Simulation summary

1. extra O atom at an interstitial site near the amorphous ZrO2/amorphous Al2O3 interface, site in a-Al2O3 at 5.1 Å from interface no. 2, bound to 2 O in the +2 state and to 3 Al in the -2 state: hybrid DFT (HSE06) (remark: one site in one model; a metastable level; the defect moves or rebonds away from this site; this method missed its lab check) trap energy E_T − E_V for the 0/-1 transition, with respect to the a-ZrO2 valence band 2.26 eV, trap depth below the conduction band of amorphous ZrO2, 0/-1 transition 2.81 eV, trap energy E_T − E_V for the 0/-1 transition, with respect to the a-Al2O3 valence band 1.95 eV, trap depth below the conduction band of amorphous Al2O3, 0/-1 transition 3.48 eV